According to r2SCAN+rVV10 with HSE06 band edges, Sr on the Cu site in SrCuSb (P6_3/mmc) has a transition level above valence band (+1/0) of 0.37 eV and a transition level below conduction band (+1/0) of 0.03 eV.

At the hybrid DFT (HSE06) level, substitutional Al on the Sn site in Cu2CdSnSe2S2 (C2) shows a transition level above valence band (0/-1) of 0.04 eV and a transition level below conduction band (0/-1) of 0.81 eV.

According to r2SCAN with HSE06 band edges, interstitial H in Th2O(PO4)2 (Cmce) has a transition level above valence band (+1/-1) of 4.47 eV and a transition level below conduction band (+1/-1) of 2.48 eV.

According to PBE0, substitutional Cl on the O site neighboring substitutional C on the Al site in alpha-Al2O3 (R-3c) (remark: C_Al–Cl_O(-2) can rearrange into a lower defect; C_Al–Cl_O(-2) has rearranged away from the named sites; C_Al–Cl_O(-3) has rearranged away from the named sites; C_Al–Cl_O can rearrange into a lower defect) has a transition level above valence band (-2/-3) of 6.76 eV.

At the hybrid DFT (HSE06) level, Be on B's site in Ba8Al10O5(BO3)12 (P-1) (site 2i at 0.32 0.15 0.09) (remark: further charges may be stable) shows a transition level above valence band (+1/0) of 0.48 eV, a transition level below conduction band (+1/0) of 5.77 eV, a transition level above valence band (0/-1) of 1.06 eV and a transition level below conduction band (0/-1) of 5.19 eV.

At the r2SCAN with HSE06 band edges level, substitutional Li on the Zn site in AgZnPO4 (P2_1/c) (remark: further charges may be stable) shows a transition level above valence band (0/-1) of 1.40 eV and a transition level below conduction band (0/-1) of 2.20 eV.

At the hybrid DFT (HSE06) level, substitutional N on the Se site in orthorhombic BiSbSe3 (Pnma) (4c (0.21, 0.25, 0.3)) shows a transition level above valence band (+3/-1) of 0.31 eV and a transition level below conduction band (+3/-1) of 1.03 eV.

At the hybrid DFT (HSE06) level, substitutional Li on the Cd site in ordered Cd0.5Zn0.5Se (Pmn2_1) shows a transition level above valence band (+1/0) of 0.01 eV, a transition level below conduction band (+1/0) of 1.84 eV, a transition level above valence band (0/-1) of 0.07 eV and a transition level below conduction band (0/-1) of 1.78 eV.

According to r2SCAN with HSE06 band edges, an In monovacancy in InVO4 (Cmcm) has a transition level above valence band (0/-1) of 1.37 eV, a transition level below conduction band (0/-1) of 3.34 eV, a transition level above valence band (-2/-3) of 2.00 eV and a transition level below conduction band (-2/-3) of 2.71 eV.

At the r2SCAN with HSE06 band edges level, a H interstitial in Ba3(BO3)As (P6_3/mmc) shows a transition level above valence band (+1/-1) of 1.04 eV and a transition level below conduction band (+1/-1) of 1.26 eV.

At the hybrid DFT (HSE06) level, In on Sn's site in Ba2Sn (Pnma) shows a transition level above valence band (0/-1) of 0.24 eV and a transition level below conduction band (0/-1) of 0.12 eV.

According to r2SCAN+rVV10 with HSE06 band edges, Mg on Na's site in antifluorite Na2Se (Fm-3m) has a transition level above valence band (+1/0) of 2.96 eV and a transition level below conduction band (+1/0) of 0.09 eV.